Simulation summary

| Formula | Space group | Case | Method | Remark | Result |
|---|---|---|---|---|---|
| Pb$_4$SSe$_2$Te | F222, #22 | biaxial ε$_∥$ = +3%, (110) plane | GFN1-xTB (tight binding) | - | total energy per atom referenced to zero strain 24.67 meV/atom; mean in-plane stress (negative in compression) 4.664 GPa |
| Ni-Al compound NiAl$_4$ | I4/m, #87 | biaxial ε$_∥$ = -2.4%, (001) plane | PET-OMat-S (machine-learned potential) | - | total energy per atom referenced to zero strain 8.605 meV/atom; mean in-plane stress (negative in compression) -4.137 GPa |
| In$_3$Ga$_3$P$_5$As | P3m1, #156 | -2% uniaxial strain parallel to [1-100] | PET-MAD-S 1.6 (machine-learned potential) | - | total energy per atom referenced to zero strain 2.772 meV/atom; uniaxial tensile stress (negative in compression) -1.927 GPa |
| Rb$_2$VBr$_5$ (rubidium vanadium bromide) | I4mm, #107 | -1.6% uniaxial strain parallel to [001] | SevenNet-l3i5 (machine-learned potential) | - | total energy per atom referenced to zero strain 0.260 meV/atom; uniaxial tensile stress (negative in compression) -0.138 GPa |
| orthorhombic antiperovskite Ca$_3$SiO | Pnma, #62 | -2.25% uniaxial strain parallel to [100] | DFT-PBEsol | - | total energy per atom referenced to zero strain 4.241 meV/atom; uniaxial tensile stress (negative in compression) -2.920 GPa |
| Ba$_3$In$_2$O$_6$ (barium indium oxide) | I4/mmm, #139 | -0.75% uniaxial strain parallel to [100] | PET-OMAD-S (machine-learned potential) | - | total energy per atom referenced to zero strain 0.191 meV/atom; uniaxial tensile stress (negative in compression) -0.487 GPa |
| NaInO$_2$ (sodium indium oxide) | R-3m, #166 | -2.4% uniaxial strain parallel to [1-100] | DFT (r2SCAN) | - | total energy per atom referenced to zero strain 4.691 meV/atom; uniaxial tensile stress (negative in compression) -4.942 GPa |
| Ta-Pd-Al compound TaPd$_6$Al | P4/mmm, #123 | +2% uniaxial strain parallel to [001] | PET-OMat-S (machine-learned potential) | - | total energy per atom referenced to zero strain 2.725 meV/atom; uniaxial tensile stress (negative in compression) 3.016 GPa |
| SrMg$_4$O$_5$ (strontium magnesium oxide) | C2/m, #12 | +4.5% (001) biaxial strain, out-of-plane dimension fixed | rigid-ion Morse (force field) | - | total energy per atom referenced to zero strain 36.21 meV/atom; mean in-plane stress (negative in compression) 10.05 GPa |
| UNiP$_2$ (uranium nickel phosphide) | P4/nmm, #129 | +1.5% (001) biaxial strain, out-of-plane dimension fixed | PET-OMat-S (machine-learned potential) | - | total energy per atom referenced to zero strain 6.783 meV/atom; mean in-plane stress (negative in compression) 4.431 GPa |
| K3TeO3F3 | R3 | +3% biaxial strain in the (0001) plane, other dimensions held | hybrid DFT (HSE06) | doubtful: two programs disagree under PBEsol | total energy per atom referenced to zero strain 7.393 meV/atom |
| Rb4HfSe4 | I-42m | +2.25% biaxial strain in the (001) plane | MACE-MPA-0 (machine-learned potential) | - | total energy per atom referenced to zero strain 4.235 meV/atom; mean in-plane stress (negative in compression) 0.589 GPa |